First-principles data

1. monoclinic HgZn₂Te₃ (mercury zinc telluride) [Cc, no. 9]: DD-RSH-CAM with spin-orbit coupling theoretical minimum direct energy gap less the fundamental gap with the dielectric-dependent range-separated hybrid DD-RSH-CAM 0.00 eV